Rb2AcYS4 in P2/m, monoclinic; PBEsol; mean high-frequency relative permittivity 4.779; directionally averaged long-wavelength refractive index 2.186
Ti2Ge3C5 in P3m1, trigonal, with the lattice vectors of Ti2Si3C5; LDA; calculated VBM–CBM gap 0.93 eV
ZnTaN2 in P4/mmm, tetragonal; PET-OMat-S (machine-learned potential); cell volume per atom 10.5 Å^3/atom
NaInTiF6 in P312, trigonal; PBEsol (remark: doubtful); electron band mass 5.14 m0
Hf2ZrGeO8 in I-4, tetragonal; PET-OMAD-S (machine-learned potential); mixing energy relative to Zr3GeO8 and Hf3GeO8 in the I-42m structure 0.032 meV per atom
Cs2RbWF6 in Fm-3m, cubic; PBEsol; cell volume per atom 20.3 Å^3/atom
MoPt2Au2 in P-3m1, trigonal, +1% uniaxial deformation along [1-100]; PBEsol; density of states within about 0.2 eV of the Fermi energy 0.864 states/eV per atom; energy difference ΔE with respect to the unstrained lattice 0.709 meV per atom; σ (uniaxial, tension positive) 1.273 GPa
RbSnSb in R3m; WC (remark: doubtful: the gap is so narrow that the bands may be inverted); electron band mass 0.08 m0
HfZrB4 in Pmmm, orthorhombic, SL with (m, n) = (1, 1); BEEF-vdW; cell volume per atom 10.1 Å^3/atom
Zr2SiGeO8 in I-4m2, -1% biaxial strain in the (110) plane; rigid-ion Morse (force field); energy difference ΔE with respect to the unstrained lattice 2.396 meV per atom; mean in-plane stress σ∥ (positive = tensile) -3.430 GPa
Si2GeSSe5 in P3m1; HSE06; calculated VBM–CBM gap 0.69 eV
AsSeCl in P3m1, trigonal, (0001) plane strained biaxially by +3%; HSE06+D3; lowest zone-center optical phonon frequency (negative if imaginary) 60.90 cm-1
Al4P2AsSb in P-4m2; r2SCAN; formation energy -0.55 eV atom⁻¹
Cs2KAuF6 in Fm-3m; PBEsol; cell volume per atom 19.7 Å^3/atom
CoCu in Pm-3m, cubic; PET-OMat-S (machine-learned potential) (remark: without LO-TO splitting); highest-frequency Γ mode without LO–TO splitting 266 cm-1
Hf2ZrTiN2 in Amm2, orthorhombic; r2SCAN+D3(BJ); cell volume per atom 14.6 Å^3/atom
WAl in P63/mmc, on the lattice of TaAl; SCAN; calculated VBM–CBM gap 0.00 eV
InGa2Al2Sb5 in R3m; optB88-vdW (remark: doubtful: it includes the strain energy of another functional's geometry); formation energy -0.17 eV atom⁻¹
Cu3TaS2Te2 in Cmm2; PET-OMAD-S (machine-learned potential); shear modulus (VRH average) 23.76 GPa; polycrystalline Young's modulus (Hill) 58.84 GPa; Poisson's ratio (Hill) 0.238; longitudinal sound velocity vl (polycrystalline) 3.299 km s⁻¹; transverse elastic wave velocity in the polycrystal 1.933 km s⁻¹; Debye temperature from elastic constants 225.8 K
RbNaBr2 in R-3m, rhombohedral; PBEsol; calculated VBM–CBM gap 4.00 eV
Cs2YLuS4 in P-3m1, trigonal; r2SCAN (remark: without LO-TO splitting); highest-frequency Γ mode without LO–TO splitting 305 cm-1
MgZnAl in P-62m; r2SCAN; formation energy -0.07 eV atom⁻¹
In6Sb3Te2Se in C2/m; TPSS; density of states within about 0.4 eV of the Fermi energy 0.370 states/eV per atom
RuAuZn2 in Fm-3m, cubic; PBEsol; electron-phonon resistivity at 300 K 5.2 uOhm cm